At the HSE06 level, MgBe₂BP₂O₈(PO₄) (I4̄) shows a theoretical direct band gap of 7.20 eV, a volumetric mass density of 2.73 g/cc and a ΔE vs. competing phases of 43 meV/atom.
At the r2SCAN+rVV10 level, CsScS2 (P63/mmc) shows an average volume per atom of 25.4 Å3/atom.
According to r²SCAN, GdIrB₄ (Cmmm) has an average volume per atom of 10.4 Å3/atom.
According to r²SCAN, NpTe (Fm3̄m) has a maximum magnetic moment on an individual atom of 3.99 μB, a magnetization of 0.00 T and a modulus of the electron spin polarization P(EF) of 0.0 %.
According to r²SCAN, Ca₃P₃N₇ (C222₁) has a volumetric mass density of 3.18 g/cc, a ΔE vs. competing phases of 59 meV/atom and an atomisation energy per atom of 4.96 eV atom⁻¹.
At the r2SCAN+rVV10 level, FeSCl (Pca2₁) shows a maximum magnetic moment on an individual atom of 3.48 μB, a magnetization of 0.00 T and an energy of the lowest non-ferromagnetic order relative to the ferromagnetic state of -365 meV per magnetic atom.
According to r²SCAN, ScNbTc4 (F-43m) has a shear elastic modulus of 38 GPa and a Young's modulus of elasticity of 108 GPa.
According to r²SCAN, K₂WTcO₆ (R3̄m) has a formation energy per atom of -2.15 eV atom⁻¹.
At the r2SCAN+rVV10 level, Be₂(BH₄)F₃ (P2₁) (orbitals: B Be F H) shows a theoretical ΔE (lowest direct gap − fundamental gap, free-standing 1L) of 0.02 eV, an isolated-layer ionization energy IE (work function if metallic) of 8.67 eV, a vacuum-level shift from one side of a freestanding layer to the other of 0.00 eV, a theoretical bulk-to-monolayer band-gap widening of 0.02 eV and a net magnetic moment per unit area of a freestanding monolayer of 0 μB per nm².
According to r²SCAN, Na₄SrSeI₄ (I4/mmm) has a magnetization M of 0.00 μ_B/atom.
According to r²SCAN, CoSnF₆ (R3̄) has a maximum magnetic moment on an individual atom of 2.63 μB, a magnetization of 0.00 T and an energy of the lowest non-ferromagnetic order relative to the ferromagnetic state of -2 meV per magnetic atom.
According to r2SCAN+rVV10, Sr₂CuAlO₄ (P2₁/m) has an average volume per atom of 14.2 Å3/atom.